Calculated properties

When an N atom (bonded to 1 N at 1.37 Å and 3 Ti at 2.06 to 2.08 Å; bonded to the added N; in the electrode's outer plane) at interstitial N (0.7 Å outside the electrode's outer plane) in a stack of monoclinic ZrO2(010) between TiN(001) electrodes with 5.5 more O per nm² is calculated with r2SCAN ΔSCF (remark: atoms' shifts narrowly missed their lab check; one small model of the interface; includes a wider rearrangement of the stack), the core-level N 1s binding-energy shift (relative to the same atom without the defect) is 1.07 eV.

When gaseous GaI3 (name: gallium triiodide) is calculated with binary-encounter-Bethe (BEB) theory on Hartree-Fock orbitals with an ωB97M-V threshold (remark: not checked against measurements), the electron-impact ionization rate coefficient (Maxwellian electrons, kT = 2 eV) is 7.9e-16 m³/s, the electron-impact ionization rate coefficient (Maxwellian electrons, kT = 3 eV) is 6.1e-15 m³/s, the electron-impact ionization rate coefficient (Maxwellian electrons, kT = 5 eV) is 3.5e-14 m³/s and the electron-impact ionization rate coefficient (Maxwellian electrons, kT = 10 eV) is 1.6e-13 m³/s.

We ran r2SCAN+rVV10//rev-vdW-DF2 on the reaction Rh(Cp)* → Rh* + (Cp)* on Rh(111) (remark: this method puts whole depositions too far uphill; the slab's lower magnetic state isn't used) and found that its reaction energy (each species adsorbed separately) is 0.01 eV.

We ran r²SCAN on a magnesium substitutional on zirconium in monoclinic zirconium(IV) oxide (minimum-energy configuration at every charge state) (remark: not checked against measurements) and found that its lowest principal value of the elastic dipole (positive if it expands the crystal) (charge -2, Fermi level at the valence band top) is -3.0 eV, its middle principal value of the elastic dipole (positive if it expands the crystal) (charge -2, Fermi level at the valence band top) is -0.9 eV and its highest principal value of the elastic dipole (positive if it expands the crystal) (charge -2, Fermi level at the valence band top) is 6.8 eV.